* NaLiTe (space group P4/nmm): GGA-PBEsol elastic tensor component C33 41.74 GPa, elastic tensor component C44 14.40 GPa, Voigt-Reuss-Hill Poisson ratio ν_VRH 0.251, speed of sound (longitudinal, polycrystalline) 3.549 km/s, polycrystalline shear wave velocity 2.047 km/s, elastic Debye temperature θD 233.2 K
* KRb3Cl4F4 (space group Amm2): GGA-PBEsol polycrystalline shear wave velocity 1.722 km/s, elastic Debye temperature θD 200.0 K